Relaxed structures from a DFT study of interstitial Zr at the Frank partial of vacancy type in Si (Fd-3m)

They can include metastable forms and reference structures, such as a clean host or a free molecule. Learned potentials proposed many of the starting structures, and made any amorphous part.

The host after the guest has left (Si616), relaxed in r2SCAN:
616
Lattice="21.269 -20.057 -2.2998 19.0102 20.057 1.6686 0 0 15.3992" pbc="T T T"
Si 29.561 -3.382 -0.76
Si 31.88 -7.093 -0.607
Si 34.035 -6.04 -0.583
Si 34.035 -3.636 -0.584
Si 36.27 -2.782 -0.597
Si 36.241 -0.386 -0.56
Si 29.72 -10.606 -0.473
Si 27.457 -6.854 -0.477
Si 27.456 -4.503 -0.486
Si 23.003 -13.389 -0.358
Si 23.025 -11.04 -0.372
Si 25.251 -10.179 -0.412
Si 25.269 -7.828 -0.424
Si 20.726 -7.302 -0.373
Si 20.703 -4.999 -0.378
Si 16.334 -4.171 -0.353
Si 22.896 -4.227 -0.405
Si 18.578 -1.136 -0.387
Si 18.456 -17.273 -0.298
Si 20.726 -16.523 -0.323
Si 20.75 -14.174 -0.326
Si 16.208 -13.301 -0.265
Si 16.209 -10.946 -0.274
Si 18.487 -10.336 -0.322
Si 18.491 -8.022 -0.34
Si 14.015 -6.881 -0.286
Si 14.029 -4.547 -0.33
Si 22.658 -1.955 -0.339
Si 24.742 -1.122 -0.293
Si 11.761 -9.713 -0.17
Si 24.721 1.145 -0.23
Si 11.727 -7.327 -0.148
Si 7.359 -6.057 -0.069
Si 26.978 1.405 -0.125
Si 7.392 -3.639 -0.032
Si 9.661 -2.888 -0.041
Si 0.586 0.392 0.04
Si 2.83 -0.384 0.055
Si 7.317 0.438 0.136
Si 9.55 -0.349 0.241
Si 30.747 -4.001 1.202
Si 30.745 -6.394 1.317
Si 32.882 -2.845 1.343
Si 13.168 -1.366 1.272
Si 39.726 -0.379 1.323
Si 37.487 0.4 1.32
Si 28.614 -7.515 1.436
Si 26.272 -3.856 1.448
Si 15.445 -1.138 1.422
Si 26.377 -13.26 1.53
Si 26.399 -10.886 1.508
Si 28.582 -9.896 1.46
Si 21.891 -7.982 1.547
Si 24.113 -7.14 1.507
Si 24.096 -4.812 1.505
Si 32.966 -0.379 1.5
Si 15.425 1.128 1.518
Si 32.929 3.713 1.462
Si 32.948 6.113 1.463
Si 28.556 7.361 1.534
Si 28.522 9.745 1.546
Si 21.875 -17.286 1.599
Si 24.131 -16.489 1.58
Si 17.345 -14.106 1.648
Si 24.149 -14.127 1.564
Si 19.617 -13.413 1.607
Si 19.632 -11.076 1.598
Si 21.883 -10.313 1.559
Si 15.109 -7.74 1.635
Si 17.397 -7.237 1.59
Si 17.411 -4.941 1.573
Si 19.627 -4.224 1.557
Si 12.96 -3.655 1.594
Si 19.581 -1.919 1.552
Si 25.934 -1.574 1.626
Si 21.72 -1.15 1.606
Si 29.473 -0.904 1.63
Si 17.532 1.95 1.588
Si 30.665 3.014 1.624
Si 26.27 6.894 1.631
Si 24.085 10.972 1.628
Si 24.096 13.335 1.637
Si 12.847 -10.623 1.742
Si 15.12 -10.08 1.659
Si 21.695 1.15 1.657
Si 23.842 1.909 1.737
Si 17.357 4.229 1.668
Si 23.948 4.18 1.655
Si 12.775 4.422 1.728
Si 26.254 4.558 1.662
Si 19.559 5.003 1.659
Si 12.805 6.8 1.739
Si 19.549 7.31 1.671
Si 14.993 7.811 1.705
Si 21.79 8.034 1.655
Si 15.024 10.171 1.708
Si 21.803 10.353 1.655
Si 10.578 10.571 1.736
Si 17.253 11.043 1.684
Si 17.282 13.396 1.686
Si 19.538 14.184 1.671
Si 19.567 16.535 1.682
Si 21.841 17.288 1.673
Si 8.412 -6.998 1.842
Si 10.656 -6.37 1.802
Si 10.658 -3.951 1.843
Si 27.489 0.181 1.795
Si 3.98 -3.556 1.923
Si 6.249 -2.805 1.91
Si 10.694 3.147 1.926
Si 6.236 3.659 1.934
Si 6.246 6.052 1.902
Si 8.425 7.05 1.862
Si 6.2 -0.391 2.036
Si 3.965 0.406 1.992
Si 4.002 2.799 1.952
Si 10.562 0.682 2.22
Si 30.976 0.671 2.381
Si 29.512 -3.113 2.974
Si 12.598 -0.117 3.139
Si 34.05 -3.634 3.247
Si 36.3 -2.785 3.245
Si 31.872 -7.06 3.264
Si 34.043 -6.035 3.262
Si 27.487 -4.418 3.332
Si 36.461 -0.398 3.277
Si 34.285 0.422 3.284
Si 34.091 2.845 3.348
Si 36.347 3.588 3.313
Si 29.72 -10.596 3.384
Si 25.261 -10.156 3.437
Si 25.285 -7.798 3.421
Si 27.471 -6.794 3.358
Si 16.435 -1.9 3.369
Si 14.218 1.584 3.439
Si 31.886 7.055 3.399
Si 20.74 -16.515 3.533
Si 20.759 -14.166 3.528
Si 23.011 -13.378 3.494
Si 23.035 -11.027 3.479
Si 18.497 -10.326 3.529
Si 18.502 -8.011 3.512
Si 20.739 -7.291 3.48
Si 20.725 -4.985 3.477
Si 14.03 -4.545 3.521
Si 16.334 -4.169 3.498
Si 22.924 -4.212 3.453
Si 22.727 -1.934 3.535
Si 18.574 -1.135 3.468
Si 18.538 1.165 3.516
Si 29.634 4.105 3.483
Si 29.627 6.48 3.468
Si 25.175 10.11 3.547
Si 27.446 10.672 3.489
Si 18.475 -17.267 3.562
Si 16.221 -13.289 3.581
Si 16.218 -10.934 3.576
Si 14.017 -6.877 3.566
Si 24.833 -1.117 3.601
Si 20.682 1.934 3.572
Si 27.345 3.67 3.584
Si 13.974 3.87 3.629
Si 20.652 4.24 3.58
Si 16.162 4.823 3.603
Si 22.872 4.955 3.58
Si 16.16 7.15 3.622
Si 22.891 7.254 3.578
Si 25.181 7.764 3.558
Si 18.388 7.995 3.6
Si 18.405 10.328 3.605
Si 13.884 10.891 3.64
Si 20.66 11.096 3.585
Si 13.911 13.269 3.635
Si 20.685 13.435 3.591
Si 16.14 14.139 3.614
Si 22.962 14.136 3.57
Si 16.162 16.502 3.616
Si 18.421 17.301 3.61
Si 11.762 -9.706 3.685
Si 11.728 -7.321 3.704
Si 24.892 1.151 3.663
Si 11.671 7.492 3.678
Si 11.708 9.881 3.668
Si 7.358 -6.056 3.783
Si 7.391 -3.638 3.819
Si 9.659 -2.887 3.809
Si 27.196 1.353 3.787
Si 9.55 3.894 3.845
Si 9.564 6.324 3.789
Si 2.831 -0.382 3.908
Si 0.588 0.394 3.895
Si 7.369 2.875 3.864
Si 7.312 0.439 3.986
Si 9.546 -0.349 4.09
Si 31.033 0.637 4.874
Si 30.698 -3.765 5.01
Si 30.707 -6.245 5.14
Si 13.162 -1.367 5.121
Si 32.916 -2.806 5.153
Si 33.14 -0.363 5.169
Si 39.76 -0.379 5.206
Si 37.539 0.406 5.215
Si 28.583 -9.857 5.305
Si 28.617 -7.458 5.278
Si 26.323 -3.86 5.311
Si 15.439 -1.139 5.271
Si 30.697 3.048 5.336
Si 32.962 3.724 5.284
Si 32.964 6.125 5.304
Si 24.134 -16.484 5.434
Si 24.154 -14.12 5.416
Si 26.38 -13.247 5.381
Si 19.634 -11.075 5.449
Si 26.405 -10.868 5.357
Si 21.886 -10.309 5.41
Si 21.901 -7.977 5.399
Si 17.396 -7.239 5.44
Si 24.128 -7.133 5.359
Si 17.413 -4.943 5.422
Si 24.129 -4.806 5.362
Si 19.63 -4.225 5.406
Si 12.958 -3.655 5.444
Si 19.588 -1.919 5.399
Si 15.425 1.126 5.368
Si 17.532 1.95 5.436
Si 28.551 7.39 5.406
Si 28.519 9.764 5.41
Si 21.88 -17.283 5.457
Si 17.341 -14.109 5.499
Si 19.615 -13.413 5.459
Si 15.115 -10.087 5.509
Si 15.107 -7.745 5.485
Si 26.08 -1.576 5.507
Si 21.728 -1.15 5.454
Si 21.72 1.15 5.492
Si 17.357 4.229 5.517
Si 23.953 4.182 5.504
Si 26.26 4.553 5.503
Si 19.558 5.005 5.508
Si 26.272 6.892 5.478
Si 19.55 7.311 5.52
Si 21.79 8.035 5.505
Si 21.803 10.354 5.505
Si 17.254 11.045 5.534
Si 24.085 10.973 5.479
Si 24.096 13.336 5.488
Si 17.284 13.397 5.537
Si 19.54 14.187 5.521
Si 19.569 16.537 5.533
Si 21.842 17.29 5.524
Si 12.842 -10.637 5.591
Si 23.873 1.908 5.57
Si 12.774 4.423 5.579
Si 12.805 6.8 5.591
Si 14.993 7.811 5.555
Si 15.026 10.171 5.558
Si 10.573 10.595 5.602
Si 8.41 -6.995 5.698
Si 10.655 -6.369 5.654
Si 10.656 -3.951 5.694
Si 8.425 7.057 5.716
Si 3.98 -3.554 5.774
Si 6.249 -2.804 5.761
Si 27.724 0.116 5.771
Si 3.964 0.407 5.848
Si 4.003 2.801 5.805
Si 10.692 3.147 5.776
Si 6.236 3.661 5.787
Si 6.247 6.056 5.754
Si 6.199 -0.39 5.889
Si 10.556 0.682 6.07
Si 29.808 -0.597 6.604
Si 29.604 -3.081 6.983
Si 12.592 -0.118 6.987
Si 31.845 -7.009 7.08
Si 34.034 -6.029 7.1
Si 34.038 -3.632 7.082
Si 36.285 -2.781 7.091
Si 36.386 -0.388 7.119
Si 34.179 0.434 7.127
Si 29.718 -10.582 7.224
Si 27.489 -6.774 7.224
Si 27.523 -4.39 7.218
Si 16.433 -1.903 7.214
Si 34.069 2.846 7.196
Si 36.333 3.585 7.161
Si 31.882 7.035 7.245
Si 23.008 -13.378 7.345
Si 23.036 -11.025 7.33
Si 25.264 -10.15 7.289
Si 25.297 -7.789 7.276
Si 20.735 -7.297 7.328
Si 20.726 -4.99 7.324
Si 16.332 -4.172 7.345
Si 22.928 -4.216 7.298
Si 18.571 -1.135 7.309
Si 14.211 1.582 7.283
Si 29.642 4.013 7.286
Si 29.633 6.42 7.3
Si 27.444 10.677 7.349
Si 18.454 -17.272 7.413
Si 20.726 -16.519 7.384
Si 20.754 -14.168 7.379
Si 16.194 -13.318 7.43
Si 16.203 -10.957 7.425
Si 18.485 -10.339 7.378
Si 18.496 -8.021 7.361
Si 14.013 -6.882 7.415
Si 14.027 -4.549 7.37
Si 22.751 -1.937 7.37
Si 24.865 -1.122 7.428
Si 18.548 1.165 7.356
Si 20.695 1.934 7.408
Si 27.337 3.656 7.428
Si 20.653 4.24 7.428
Si 22.872 4.954 7.428
Si 22.891 7.253 7.427
Si 25.182 7.759 7.407
Si 18.387 7.997 7.449
Si 25.175 10.107 7.398
Si 20.66 11.098 7.434
Si 20.685 13.437 7.441
Si 22.962 14.139 7.42
Si 11.759 -9.717 7.533
Si 24.858 1.144 7.523
Si 13.974 3.868 7.476
Si 16.161 4.824 7.451
Si 16.161 7.15 7.47
Si 11.671 7.493 7.529
Si 11.709 9.882 7.519
Si 18.406 10.329 7.454
Si 13.886 10.892 7.489
Si 13.913 13.27 7.482
Si 16.142 14.138 7.468
Si 16.165 16.501 7.47
Si 18.425 17.301 7.465
Si 11.725 -7.33 7.553
Si 7.358 -6.055 7.637
Si 9.565 6.325 7.64
Si 7.39 -3.637 7.671
Si 9.658 -2.887 7.66
Si 27.144 1.353 7.668
Si 7.369 2.875 7.715
Si 9.55 3.894 7.695
Si 2.841 -0.383 7.773
Si 0.604 0.396 7.77
Si 7.311 0.439 7.84
Si 9.545 -0.348 7.943
Si 30.749 0.379 8.759
Si 30.73 -3.863 8.935
Si 30.72 -6.304 9.021
Si 32.915 -2.853 9.014
Si 13.161 -1.367 8.969
Si 32.978 -0.414 8.964
Si 28.617 -7.48 9.138
Si 15.436 -1.14 9.116
Si 39.721 -0.379 9.054
Si 37.48 0.4 9.062
Si 30.636 2.906 9.146
Si 32.901 3.663 9.13
Si 26.377 -13.252 9.23
Si 26.403 -10.875 9.207
Si 28.582 -9.872 9.157
Si 21.894 -7.984 9.248
Si 24.122 -7.14 9.209
Si 24.117 -4.814 9.214
Si 19.624 -4.23 9.25
Si 26.309 -3.868 9.173
Si 19.583 -1.925 9.235
Si 15.421 1.125 9.208
Si 32.93 6.08 9.154
Si 28.558 7.348 9.246
Si 21.869 -17.287 9.305
Si 24.127 -16.488 9.282
Si 17.321 -14.126 9.348
Si 24.15 -14.124 9.265
Si 19.599 -13.424 9.307
Si 19.624 -11.085 9.298
Si 21.878 -10.316 9.259
Si 15.1 -7.756 9.333
Si 17.389 -7.247 9.288
Si 17.407 -4.949 9.269
Si 12.957 -3.656 9.293
Si 21.724 -1.155 9.281
Si 21.697 1.146 9.342
Si 17.526 1.952 9.27
Si 26.271 6.882 9.327
Si 28.522 9.736 9.256
Si 24.083 10.974 9.327
Si 24.095 13.337 9.337
Si 12.832 -10.655 9.44
Si 15.105 -10.101 9.358
Si 26.051 -1.588 9.368
Si 23.845 1.904 9.426
Si 17.356 4.23 9.365
Si 23.951 4.176 9.351
Si 12.777 4.418 9.427
Si 26.26 4.541 9.353
Si 19.557 5.007 9.355
Si 12.809 6.794 9.436
Si 19.548 7.313 9.368
Si 14.995 7.81 9.404
Si 21.788 8.038 9.352
Si 15.028 10.17 9.406
Si 21.802 10.356 9.354
Si 10.561 10.627 9.43
Si 17.256 11.043 9.385
Si 17.286 13.395 9.389
Si 19.541 14.185 9.373
Si 19.57 16.536 9.386
Si 21.843 17.29 9.377
Si 8.413 -7.005 9.545
Si 10.655 -6.373 9.502
Si 10.656 -3.954 9.543
Si 3.979 -3.556 9.627
Si 6.248 -2.803 9.613
Si 10.695 3.145 9.624
Si 6.237 3.664 9.637
Si 6.248 6.06 9.602
Si 8.424 7.066 9.561
Si 6.201 -0.39 9.745
Si 27.695 0.09 9.667
Si 3.967 0.408 9.708
Si 4.004 2.802 9.658
Si 10.564 0.681 9.92
Si 29.723 -0.687 10.657
Si 12.601 -0.117 10.839
Si 31.876 -7.083 10.928
Si 34.045 -3.649 10.943
Si 29.588 -3.159 10.871
Si 36.278 -2.786 10.944
Si 34.039 -6.047 10.953
Si 36.291 -0.391 10.958
Si 34.039 0.402 10.956
Si 34.025 2.818 11.045
Si 36.299 3.567 11.01
Si 29.72 -10.602 11.072
Si 25.259 -10.161 11.138
Si 25.287 -7.803 11.127
Si 27.479 -6.799 11.078
Si 27.499 -4.423 11.079
Si 22.907 -4.227 11.145
Si 16.428 -1.905 11.059
Si 18.566 -1.137 11.147
Si 14.224 1.582 11.135
Si 29.626 3.935 11.129
Si 29.627 6.366 11.146
Si 31.866 7.012 11.094
Si 20.712 -16.526 11.231
Si 20.745 -14.175 11.226
Si 23.001 -13.385 11.192
Si 23.029 -11.033 11.178
Si 18.475 -10.349 11.227
Si 18.486 -8.031 11.209
Si 20.725 -7.306 11.176
Si 20.709 -5.001 11.171
Si 14.025 -4.552 11.218
Si 16.329 -4.174 11.193
Si 22.703 -1.951 11.211
Si 18.517 1.163 11.198
Si 20.655 1.936 11.243
Si 25.18 7.764 11.25
Si 25.175 10.109 11.244
Si 27.448 10.661 11.195
Si 18.433 -17.277 11.26
Si 16.179 -13.333 11.28
Si 16.193 -10.969 11.274
Si 14.011 -6.886 11.263
Si 24.806 -1.133 11.264
Si 27.318 3.634 11.286
Si 13.976 3.866 11.326
Si 20.649 4.241 11.274
Si 16.163 4.822 11.302
Si 22.869 4.961 11.271
Si 16.161 7.15 11.321
Si 22.889 7.257 11.272
Si 18.388 7.995 11.3
Si 11.707 9.885 11.344
Si 18.405 10.328 11.306
Si 13.884 10.893 11.332
Si 20.659 11.096 11.286
Si 13.907 13.272 11.323
Si 20.684 13.435 11.294
Si 16.137 14.14 11.313
Si 22.961 14.137 11.272
Si 16.155 16.503 11.317
Si 18.416 17.301 11.313
Si 11.758 -9.722 11.381
Si 11.724 -7.333 11.401
Si 24.819 1.132 11.374
Si 11.671 7.495 11.365
Si 7.359 -6.057 11.482
Si 7.392 -3.639 11.518
Si 9.66 -2.888 11.509
Si 27.101 1.33 11.545
Si 9.552 3.895 11.541
Si 9.566 6.326 11.482
Si 2.82 -0.383 11.622
Si 0.57 0.392 11.62
Si 7.373 2.875 11.563
Si 7.321 0.439 11.688
Si 9.552 -0.35 11.792
Si 30.761 -3.99 12.751
Si 13.169 -1.367 12.821
Si 30.654 0.281 12.81
Si 30.745 -6.39 12.853
Si 32.904 -2.887 12.874
Si 32.912 -0.445 12.87
Si 39.673 -0.379 12.902
Si 37.405 0.393 12.91
Si 28.582 -9.896 13.004
Si 28.615 -7.513 12.984
Si 26.275 -3.891 13.021
Si 15.447 -1.14 12.97
Si 30.599 2.854 13.042
Si 32.868 3.637 12.986
Si 32.913 6.06 13.004
Si 21.871 -17.288 13.147
Si 24.128 -16.49 13.127
Si 24.148 -14.128 13.112
Si 26.376 -13.261 13.077
Si 19.621 -11.088 13.146
Si 26.399 -10.887 13.056
Si 21.874 -10.323 13.107
Si 21.884 -7.992 13.096
Si 17.386 -7.248 13.137
Si 24.109 -7.153 13.058
Si 17.401 -4.951 13.118
Si 24.091 -4.829 13.06
Si 19.615 -4.232 13.099
Si 12.96 -3.655 13.143
Si 19.561 -1.927 13.082
Si 21.695 -1.154 13.126
Si 15.428 1.126 13.066
Si 17.535 1.949 13.133
Si 28.562 7.323 13.095
Si 28.525 9.72 13.104
Si 17.319 -14.125 13.197
Si 19.598 -13.427 13.156
Si 15.105 -10.101 13.207
Si 15.098 -7.757 13.182
Si 25.956 -1.619 13.207
Si 21.64 1.146 13.176
Si 23.769 1.921 13.239
Si 17.357 4.228 13.216
Si 23.941 4.188 13.196
Si 26.251 4.564 13.192
Si 19.558 5.003 13.207
Si 26.266 6.896 13.17
Si 19.55 7.309 13.22
Si 21.79 8.033 13.204
Si 21.803 10.352 13.205
Si 17.252 11.045 13.235
Si 24.085 10.97 13.178
Si 24.097 13.334 13.187
Si 17.278 13.398 13.238
Si 19.536 14.186 13.223
Si 19.562 16.537 13.236
Si 21.837 17.289 13.227
Si 12.831 -10.654 13.289
Si 12.777 4.422 13.274
Si 12.806 6.8 13.281
Si 14.993 7.813 13.253
Si 15.023 10.174 13.255
Si 10.577 10.579 13.277
Si 8.413 -7.002 13.39
Si 10.656 -6.372 13.35
Si 10.659 -3.953 13.392
Si 8.425 7.053 13.409
Si 3.98 -3.557 13.472
Si 6.249 -2.805 13.459
Si 27.609 0.013 13.516
Si 3.971 0.406 13.546
Si 4.004 2.799 13.503
Si 10.696 3.147 13.473
Si 6.237 3.66 13.484
Si 6.248 6.054 13.45
Si 6.205 -0.391 13.587
Si 10.565 0.681 13.769
Si 29.51 -1.001 14.558
Si 12.601 -0.117 14.689
Si 16.438 -1.902 14.917
Si 33.964 0.416 14.867
Si 34.013 2.833 14.904
Si 36.295 3.567 14.863
Si 31.867 7.013 14.945
Si 14.22 1.585 14.986
Si 29.626 3.911 15.022
Si 29.63 6.355 15.01
Si 27.447 10.667 15.035
Si 18.536 1.164 15.065
Si 20.679 1.932 15.121
Si 27.302 3.68 15.125
Si 20.651 4.238 15.128
Si 22.87 4.955 15.128
Si 22.891 7.253 15.127
Si 25.182 7.76 15.105
Si 18.387 7.994 15.149
Si 25.176 10.106 15.096
Si 20.659 11.095 15.134
Si 20.684 13.434 15.14
Si 22.961 14.135 15.119
Si 13.974 3.871 15.176
Si 16.163 4.822 15.152
Si 16.16 7.15 15.17
Si 11.674 7.486 15.22
Si 11.712 9.871 15.203
Si 18.404 10.327 15.154
Si 13.883 10.893 15.188
Si 13.906 13.274 15.184
Si 16.134 14.143 15.167
Si 16.149 16.508 15.173
Si 18.409 17.301 15.165
Si 9.565 6.321 15.334
Si 7.372 2.874 15.412
Si 9.552 3.892 15.392
